First-principles data

| Compound | Symmetry | Functional | Remark | Energy of mixing from AlF3 and InF3 in the Pm-3m structure [meV/atom] |
|---|---|---|---|---|
| Al$_2$InF$_9$ | P$\bar{3}$m1 | GGA-PBEsol | doubtful: the cell and its end members may not have kept one structure | 18.39 |